{"compound": "CaPdPtGe2", "space_group": "I-4m2", "system": "(100) surface, 6.4 Å film", "method": "MGGAC", "D(E) averaged from about 0.2 eV below to about 0.2 eV above E_F [states/eV per atom]": 0.394}
{"compound": "Fe3SnGe", "system": "(10-11) film, about 8 Å thick (on the ordered crystal's own axes), with Ru for the outermost Fe", "method": "HSE", "D(E) averaged from about 0.2 eV below to about 0.2 eV above E_F [states/eV per atom]": 0.394, "spin polarization P close to the Fermi level [%]": -6.30, "maximum local spin moment [μ_B]": 2.958}
{"compound": "MgScRhPd", "space_group": "F-43m", "system": "(110) surface, 4.5 Å film", "method": "GGA-PBEsol", "D(E) averaged from about 0.2 eV below to about 0.2 eV above E_F [states/eV per atom]": 0.382}
{"compound": "CrIr2Pd (11-20)", "space_group": "R-3m", "system": "5.4 Å thick", "method": "HSE", "D(E) averaged from about 0.2 eV below to about 0.2 eV above E_F [states/eV per atom]": 0.668}
{"compound": "TiAl6", "space_group": "C2/m", "method": "r²SCAN", "D(E) averaged from about 0.2 eV below to about 0.2 eV above E_F [states/eV per atom]": 0.617}
{"compound": "Sc3SeS2 (0 0 1)", "space_group": "Immm", "system": "11.1 Å thick", "method": "LDA", "D(E) averaged from about 0.2 eV below to about 0.2 eV above E_F [states/eV per atom]": 0.603}
{"compound": "YScInAl", "space_group": "F-43m", "method": "GGA-PBEsol", "D(E) averaged from about 0.2 eV below to about 0.2 eV above E_F [states/eV per atom]": 0.456, "polycrystalline shear modulus in the Voigt-Reuss-Hill approximation [GPa]": 27.53, "polycrystalline Young's modulus (Hill) [GPa]": 73.12, "single-crystal elastic constant C11 [GPa]": 80.07, "single-crystal elastic constant C12 [GPa]": 66.19, "single-crystal elastic constant C44 [GPa]": 62.36}
{"compound": "MgRh2Zn2", "space_group": "P4/mbm", "system": "(100) surface, 6.9 Å film", "method": "GGA-PBEsol", "D(E) averaged from about 0.2 eV below to about 0.2 eV above E_F [states/eV per atom]": 0.539}
{"compound": "BaPtBi3", "space_group": "Pmn21", "method": "r²SCAN+D3(BJ)", "D(E) averaged from about 0.2 eV below to about 0.2 eV above E_F [states/eV per atom]": 0.450}
{"compound": "Fr3As", "space_group": "P63/mmc", "system": "(0001) surface, 22.7 Å film", "method": "r²SCAN", "D(E) averaged from about 0.2 eV below to about 0.2 eV above E_F [states/eV per atom]": 0.659}
{"compound": "SrPdZnGa2 (1 0 0)", "space_group": "I-4m2", "system": "8.7 Å thick", "method": "HSE", "remark": "doubtful", "D(E) averaged from about 0.2 eV below to about 0.2 eV above E_F [states/eV per atom]": 0.501}
{"compound": "Se", "system": "(001) film, ~11 Å thick, outermost Se replaced by S", "method": "HSE06+D3(BJ)", "D(E) averaged from about 0.2 eV below to about 0.2 eV above E_F [states/eV per atom]": 0.135}
{"compound": "MgPd3Cu2", "system": "(10-10) film, approximately 7 Å thick, {211} in cubic notation", "method": "LDA (VWN)", "D(E) averaged from about 0.2 eV below to about 0.2 eV above E_F [states/eV per atom]": 0.310}
{"compound": "CaPd2In7", "space_group": "I4/mmm", "system": "(100) surface, 9.2 Å film", "method": "HSE", "remark": "doubtful", "D(E) averaged from about 0.2 eV below to about 0.2 eV above E_F [states/eV per atom]": 0.537}
{"compound": "HfIr2Zn", "space_group": "Fm-3m", "method": "HSE", "D(E) averaged from about 0.2 eV below to about 0.2 eV above E_F [states/eV per atom]": 0.062}
{"compound": "CoPdGe2Si2", "space_group": "R3m", "method": "r²SCAN", "D(E) averaged from about 0.2 eV below to about 0.2 eV above E_F [states/eV per atom]": 0.216}
{"compound": "Au5In (1 1 0)", "space_group": "P2/m", "system": "8.5 Å thick", "method": "r²SCAN", "remark": "doubtful: the cells may differ in a second way, such as a distortion that only some of them made, so their differences needn't come from the stated change", "D(E) averaged from about 0.2 eV below to about 0.2 eV above E_F [states/eV per atom]": 0.310}
{"compound": "BaAgSi", "space_group": "Immm", "method": "OFR2", "D(E) averaged from about 0.2 eV below to about 0.2 eV above E_F [states/eV per atom]": 0.638}
{"compound": "Ru2RhCoAl4 (11-20)", "space_group": "R3m", "system": "8.3 Å thick", "method": "WC", "D(E) averaged from about 0.2 eV below to about 0.2 eV above E_F [states/eV per atom]": 0.797}
{"compound": "FeZn2 (0 0 1)", "space_group": "Cmcm", "system": "8.4 Å thick", "method": "HSE", "D(E) averaged from about 0.2 eV below to about 0.2 eV above E_F [states/eV per atom]": 0.377, "spin polarization P close to the Fermi level [%]": -30.43, "maximum local spin moment [μ_B]": 3.258}
{"compound": "Ca3Cu2Al7", "space_group": "C2/m", "system": "(100) surface, 4.5 Å film", "method": "GGA-PBEsol", "D(E) averaged from about 0.2 eV below to about 0.2 eV above E_F [states/eV per atom]": 0.640}
{"compound": "CoCuInBi (0 1 0)", "space_group": "Pmc21", "system": "11.0 Å thick", "method": "HSE", "D(E) averaged from about 0.2 eV below to about 0.2 eV above E_F [states/eV per atom]": 0.386}
{"compound": "HfRhGe (10-10)", "space_group": "P-62m", "system": "11.3 Å thick", "method": "GGA-PBEsol", "D(E) averaged from about 0.2 eV below to about 0.2 eV above E_F [states/eV per atom]": 0.712}
{"compound": "TiCu2", "system": "(10-10) film, ~7 Å thick, outermost Cu replaced by Ag", "method": "r²SCAN", "D(E) averaged from about 0.2 eV below to about 0.2 eV above E_F [states/eV per atom]": 0.927}